Computed values

With MACE-MPA-0 (machine-learned potential), we obtain for a neutral missing aluminum atom (10-fold site) in CaNi₄Al₈ [No. 12] (26-atom cell, from the pure elements) an E_f of 1.7 eV.

Calculations on neutral antisite indium on the arsenic sublattice in In₃As₂Sb [No. 164] (24-atom cell, from the pure elements) with mBEEF (remark: doubtful: it includes the strain energy of another functional's geometry) yield an E_f of 0.5 eV.

Calculations on a neutral missing gallium atom in CaGaSn [No. 194] (36-atom cell, from the pure elements) with SevenNet-0 (machine-learned potential) yield an E_f of 0.7 eV.

With LDA, we obtain for neutral antisite selenium on the tellurium sublattice in Hf₃S₃Se₂Te [No. 156] (36-atom cell, from the pure elements) (remark: doubtful: it includes the strain energy of another functional's geometry) an E_f of -0.7 eV.

Calculations on a neutral Cu-on-Sb antisite (8-fold site) in DyCuSb2 [P4/nmm] (32-atom cell, from the pure elements) with PBEsol (remark: doubtful) yield an E_f of 0.9 eV.

Calculations on a neutral Ag vacancy (next to 2 Ag, 5 Al and 5 Zn) in Ag3Zn4Al4 [P-1] (33-atom cell, from the pure elements) with PBEsol yield an E_f of 0.7 eV.

With PBEsol, we obtain for a neutral Al vacancy (site 1 of 3) in Ag3ZnAl6 [P-3m1] (40-atom cell, from the pure elements) an E_f of 1.1 eV.

With HSE06+D3(BJ), we obtain for a neutral S interstitial in PVS4 [P-1] (36-atom cell, from the pure elements) (remark: doubtful: it includes the strain energy of another functional's geometry) an E_f of 2.2 eV.

Calculations on a neutral Pt vacancy (next to 2 Au and 10 Pt) in Pt3Au [Pmmm] (32-atom cell, Pt-rich) with HSE06 (remark: doubtful: it includes the strain energy of another functional's geometry) yield an E_f of 0.9 eV.

Calculations on a neutral Al vacancy (site 1 of 3) in Ca2Pt3CuAl4 [P-4m2] (30-atom cell, from the pure elements) with vdW-DF3-opt1 (remark: doubtful: it includes the strain energy of another functional's geometry) yield an E_f of 2.3 eV.

With MACE-MPA-0 (machine-learned potential), we obtain for a neutral missing chlorine atom in ReOCl₄ [No. 79] (30-atom cell, from the pure elements) (remark: doubtful: it includes the strain energy of another functional's geometry) an E_f of 1.1 eV.

With HSE06, we obtain for a neutral missing indium atom (3-fold site) in InAlO₃ [No. 146] (40-atom cell, from the pure elements) (remark: doubtful: it includes the strain energy of another functional's geometry) an E_f of 7.5 eV.